According to r2SCAN+rVV10, Ag8In7NbTe8Se8 [C2] has a net magnetic moment μ of 0.0 μ_B/atom. At the r2SCAN level, Ni5Be4Zn [P4/mmm] shows a net magnetic moment μ of 0.0 μ_B/atom. According to r2SCAN, GaTi6N4 [Cmcm] has a net magnetic moment μ of 0.0 μ_B/atom. At the r2SCAN level, Ta16W11Os5 [Im-3m] shows a net magnetic moment μ of 0.0 μ_B/atom.